Simulation summary

r²SCAN predicts that an O vacancy with added H near the interface of amorphous HfO2 on amorphous SiO2 (2.0 Å into the amorphous HfO2 from interface 1) (remark: one site in one model; the defect moves or rebonds away from this site; a lower structure may be missing; not checked against measurements) has an E_reaction (passivation, H2 reservoir) at E_F = E_midgap of amorphous HfO2, negative for exothermic of -0.21 eV. r²SCAN gives an As vacancy with added 2 H near the interface of Al2O3 on As-terminated In0.5Ga0.5As(001) (1.1 Å into the In0.5Ga0.5As from interface 1, the upper As-terminated (001) face of In0.5Ga0.5As against Al2O3) (remark: one site in one model; not checked against measurements) a ΔE_rxn for passivation at E_F = (E_C + E_V)/2 of In0.5Ga0.5As (molecular H2 reservoir, negative = exothermic) of -0.48 eV. HISS gives substitutional P on the Si site with added H near the Si4O5N2/Si(001) interface (z = 3.5 Å into Si, with z = 0 at interface 1) (remark: one site in one model; its depth differs with its charge; not checked against measurements) an E(products) − E(reactants) for passivation by atom exchange with molecular H2, with ε_F at silicon midgap of 0.78 eV. HSE06 predicts that V_In + 2 H near the a-HfO2/a-In2O3 interface (in the amorphous In2O3, 0.8 Å away from interface 1) (remark: one site in one model; includes a wider rearrangement of the stack; not checked against measurements) has an E_reaction (passivation, H2 reservoir) at E_F = E_midgap of amorphous In2O3, negative for exothermic of -4.22 eV. HSE06 gives a Si vacancy with added 3 H near the interface of SiO2 on 4H-SiC(11-20) (site 2.3 Å into 4H-SiC from slab interface 1) (remark: one site in one model; the defect moves or rebonds away from this site; its rebonding leaves an atom further out short of a bond; not checked against measurements) a reaction energy ΔE for passivation with H2 molecules as the atom reservoir (ΔE < 0 if exothermic, E_F at midgap in 4H-SiC) of -3.91 eV. r²SCAN predicts that an N vacancy with added 2 H near the interface of pseudomorphic Al0.25Ga0.75N on GaN(0001) (1.0 Å into the Al0.25Ga0.75N from interface 1, the Ga face, (0001), of GaN against Al0.25Ga0.75N) (remark: one site in one model; not checked against measurements) has a ΔE_rxn for passivation at E_F = (E_C + E_V)/2 of GaN (molecular H2 reservoir, negative = exothermic) of 0.35 eV. HISS gives O on N's site with added H near the interface of Al2O3 on GaN(0001) (distance from interface 1 0.9 Å, within GaN, (0001) Ga-face in contact with Al2O3) (remark: one site in one model; not checked against measurements) a ΔE_rxn for passivation at E_F = (E_C + E_V)/2 of GaN (molecular H2 reservoir, negative = exothermic) of 0.05 eV. HISS gives substitutional B on the Si site with added H near the Si3N4/Si(001) interface (z = 9.3 Å into Si, with z = 0 at interface 1) (remark: one site in one model; not checked against measurements) an E(products) − E(reactants) for passivation by atom exchange with molecular H2, with ε_F at silicon midgap of 0.22 eV. r²SCAN+rVV10 predicts that an O vacancy with 2 H atoms added near the interface between amorphous Al2O3 and monolayer WSe2 (in the amorphous Al2O3, 1.7 Å away from interface 1) (remark: one site in one model; not checked against measurements) has a passivation reaction energy (exothermic negative), exchanging atoms with H2 gas molecules, Fermi level at mid-gap of monolayer WSe2 of -0.53 eV. HISS predicts that As on Si's site with added H near the interface of HfO2/SiO2 on Si0.75Ge0.25(001) strained to Si (3.1 Å into the Si0.75Ge0.25 from interface 1, the upper (001) face of Si0.75Ge0.25 against SiO2) (remark: one site in one model; the passivant doesn't stay bonded at the defect; not checked against measurements) has a ΔE_rxn for passivation at E_F = (E_C + E_V)/2 of Si0.75Ge0.25 (molecular H2 reservoir, negative = exothermic) of 0.87 eV. HSE06 gives C on O's site with added H near the interface of amorphous SiO2 on amorphous InGaZnO4 (model 2) (3.4 Å into the amorphous InGaZnO4 from interface 2) (remark: one site in one model; includes a wider rearrangement of the stack; an unsure charge correction; its depth differs with its charge; the passivant doesn't stay bonded at the defect; not checked against measurements) an E_reaction (passivation, H2 reservoir) at E_F = E_midgap of amorphous InGaZnO4, negative for exothermic of -1.73 eV. HISS gives an As vacancy carrying 2 added H near the interface of an Al2O3 layer on As-terminated GaAs(001) (in the GaAs, 0.7 Å away from interface 1 with Al2O3, top (001) face, arsenic termination) (remark: one site in one model; includes a wider rearrangement of the stack; the defect moves or rebonds away from this site; not checked against measurements) a ΔE_rxn for passivation at E_F = (E_C + E_V)/2 of GaAs (molecular H2 reservoir, negative = exothermic) of -1.15 eV. HSE06 gives (V_N + H) near the interface of polar-oriented Al0.25Ga0.75N with overlying Si3N4 (a-Si3N4/Al0.25Ga0.75N(000-1) N-face, interface 2, 1.4 Å into the a-Si3N4) (remark: one site in one model; the passivant doesn't stay bonded at the defect; its depth differs with its charge; not checked against measurements) a ΔE_rxn for passivation at E_F = (E_C + E_V)/2 of Al0.25Ga0.75N (molecular H2 reservoir, negative = exothermic) of -1.80 eV. HSE06 predicts that the V_O + 2H defect close to the HfO2/GaN(0001) interface (a-HfO2/GaN(0001) Ga-face, interface 1, 0.8 Å into the a-HfO2) (remark: one site in one model; includes a wider rearrangement of the stack; a lower structure may be missing; not checked against measurements) has a ΔE_rxn for passivation at E_F = (E_C + E_V)/2 of GaN (molecular H2 reservoir, negative = exothermic) of -1.48 eV. HSE06 predicts that W on Zn's site with added H near the interface of amorphous HfO2 on amorphous InGaZn4O7 (0.3 Å into the amorphous HfO2 from interface 1) (remark: one site in one model; includes a wider rearrangement of the stack; the passivant doesn't stay bonded at the defect; not checked against measurements) has an E_reaction (passivation, H2 reservoir) at E_F = E_midgap of amorphous InGaZn4O7, negative for exothermic of -1.34 eV. HISS gives a Si dangling bond (backed by three Si, a centre of the Pb family) with added H near the interface of structural model 2 of the Si(001)/SiO2 interface (z = 1.3 Å into Si, with z = 0 at interface 2) (remark: one site in one model; a lower structure may be missing; the same calculation in HSE06 missed its lab check) an E(products) − E(reactants) for passivation by atom exchange with molecular H2, with ε_F at silicon midgap of -1.19 eV. r²SCAN gives a Si vacancy–H complex near the HfSiO4/Si(001) interface (3.1 Å below the upper HfSiO4/Si(001) interface (interface 1), in the Si) (remark: one site in one model; includes a wider rearrangement of the stack; the defect moves or rebonds away from this site; not checked against measurements) an E(products) − E(reactants) for passivation by atom exchange with molecular H2, with ε_F at silicon midgap of 0.32 eV.